DFT results

Calculations on the titanium nickel silicide Ti₃Ni₂Si₄ (C2/m, no. 12) with v2-sregTM yield a near-Fermi-level density of states (DOS, window half-width ≈ 0.2 eV) of 0.489 states/eV per atom.

With HSE06, we obtain for substitutional P on the Te site (PTe) in a sheet of MoSeTe (substituted fraction x = 1/12) (remark: doubtful) a valence band maximum below the vacuum level of 5.40 eV.

Calculations on a neutral vacant Rh site (VRh) (7-fold site) in La-Rh-Au compound La₃Rh₇Au₂ (C2/m, no. 12) (36-site supercell, all Δμ = 0 relative to the elemental phases) with HSE06 (remark: doubtful: it includes the strain energy of another functional's geometry) yield an energy of formation of 1.56 eV.

Calculations on the (010) surface of Ca2Pd2Ga (C2/c) (11.3 Å film) with HSE06 yield a work function φ of 3.23 eV.